{"formula": "Ru", "sg": "P63/mmc", "case": "adsorbed atomic I on the (0001) surface, unreconstructed, with the B step (close-packed, with a triangular microfacet), on the vicinal (01-19) surface with terraces 10.5 Å wide on average, between A and B steps in turn, one I per 8.1 Å of step", "xc": "RPBE on rescaled PBEsol geometries", "remark": "the same calculation in r2SCAN+rVV10 missed its lab check", "energetic preference for the best step site over the best terrace site (positive for accumulation at steps) [eV]": 0.20, "change in step energy per unit length on moving I from the terrace to the step [meV/Å]": -24, "dilute-limit Boltzmann estimate of log10(best step site occupancy/best terrace site occupancy) at 25 °C": 3.3, "dilute-limit Boltzmann estimate of log10(best step site occupancy/best terrace site occupancy) at 200 °C": 2.1, "dilute-limit Boltzmann estimate of log10(best step site occupancy/best terrace site occupancy) at 400 °C": 1.5}